Computed values

* orthorhombic Cu2GeSeTe2 (010) surface (Imm2, No. 44), 12.3 Å thick film: SCAN+rVV10 work function Φ 4.86 eV
* rhombohedral CoFe6Ge (R-3m, No. 166), Al at the Fe position (next to 3 Co, 10 Fe and 1 Ge), 1/24 substitution: optB86b-vdW (remark: doubtful: it includes the strain energy of another functional's geometry) substitutional energy -0.73 eV
* cubic TaCs2Br6 (110) surface (Fm-3m, No. 225), 7.5 Å thick film: DFT (r2SCAN) surface energy γ 0.11 J/m²
* tetragonal Ir4TiLa2P3 (P-4m2, No. 115): DFT (r2SCAN) density of states N(E) averaged over approximately EF ± 0.4 eV 0.509 states/eV per atom
* MoCuO4-III (010) surface (P-1, No. 2), 9.7 Å thick film: DFT (r2SCAN) (remark: not the ground state; doubtful: two programs disagree under PBEsol) highest spin magnetic moment among all atomic sites 0.699 Bohr magnetons
* tetragonal In5Ti2 (100) surface (P4/mbm, No. 127), 5.0 Å thick film: r²SCAN+rVV10 density of states N(E) averaged over approximately EF ± 0.2 eV 1.314 states/eV per atom
* orthorhombic Sn2Pb3SeTe4 (010) surface (Imm2, No. 44), 12.6 Å thick film: DFT (LDA) (remark: doubtful: it includes the strain energy of another functional's geometry) surface energy γ 0.27 J/m²
* trigonal BiPdSe (P3m1, No. 156), neutral Se on the Pd site, 27 atoms/cell: r²SCAN+SOC density of states N(E) averaged over approximately EF ± 0.4 eV 0.450 states/eV per atom
* monoclinic In2NbTa2S6 (C2, No. 5), Cl at the S position, 1/18 substitution: DFT-PBEsol density of states N(E) averaged over approximately EF ± 0.4 eV 0.215 states/eV per atom
* orthorhombic Te2SeO7 (Pmn2_1, No. 31), free-standing 2D crystal, 2-layer slab: PBEsol+D3 E_vac − E_CBM 4.63 eV
* tetragonal AuPtRhTi (100) surface (I-4m2, No. 119), 5.9 Å thick film: r²SCAN+SOC (remark: doubtful: it includes the strain energy of another functional's geometry) surface energy γ 2.22 J/m²
* Sc4Ir7Ge6 (Im-3m), Zn substituting for Ge, 1 in 12: r²SCAN+SOC density of states N(E) averaged over approximately EF ± 0.4 eV 0.414 states/eV per atom
* tetragonal Au2RbCsS4 (P4/m, No. 83): hybrid DFT (HSE06) Hill shear modulus 11.98 GPa, VRH Young's modulus 30.80 GPa, energy relative to the composition-weighted average of RbAuS2 and CsAuS2 in their P4/mbm forms 1.513 meV per atom, ν (Hill average) 0.286, polycrystalline longitudinal sound velocity 2.732 km/s, S-wave velocity of the polycrystalline material 1.496 km/s
* tetragonal AlPt2MgCa (I-4m2, No. 119): DFT (r2SCAN) density of states N(E) averaged over approximately EF ± 0.2 eV 0.386 states/eV per atom
* monoclinic PuNa5O6 (C2/m, No. 12), neutral O monovacancy (site 1 of 2), 36 atoms/cell: hybrid DFT (HSE06) (remark: doubtful) calculated widest band gap in the vicinity of the Fermi level 1.330 eV
* monoclinic HfCu2S3 (110) surface (C2/m, No. 12), 3.6 Å thick film: hybrid DFT (HSE06) E_vac − E_CBM 4.00 eV
* monoclinic PtIrGe2 (P2_1/m, No. 11): DFT-PBEsol density of states N(E) averaged over approximately EF ± 0.4 eV 0.207 states/eV per atom
* orthorhombic V4TiZrN2 (Imma, No. 74): DFT (r2SCAN) density of states N(E) averaged over approximately EF ± 0.4 eV 0.795 states/eV per atom, energy relative to the composition-weighted average of TiV2N and ZrV2N in their P4/nmm forms 30.04 meV per atom
* orthorhombic Al12CoMn (Amm2, No. 38): SG4 density of states N(E) averaged over approximately EF ± 0.4 eV 0.347 states/eV per atom
* orthorhombic UO3 (100) surface (P2_12_12_1, No. 19), 13.0 Å thick film: DFT-PBEsol surface energy γ 0.71 J/m²
* ZrTaAg (P4/nmm), (100) surface, 6.8 Å film: DFT-PBEsol work function Φ 3.79 eV
* orthorhombic MoYN3 (100) surface (Ama2, No. 40), 11.2 Å thick film: hybrid DFT (HSE06) surface energy γ 1.30 J/m²
* tetragonal LiNa2PSe4 (100) surface (I-4, No. 82), 3.6 Å thick film: hybrid DFT (HSE06) VBM depth below vacuum 6.10 eV
* monoclinic Ti3Pb2BaO9 (Pm, No. 6), neutral O monovacancy (site 4 of 9), 30 atoms/cell: DFT (r2SCAN) average outward relaxation of the first-neighbor shell around the defect 0.163 Å, maximum atomic displacement in the host lattice 0.178 Å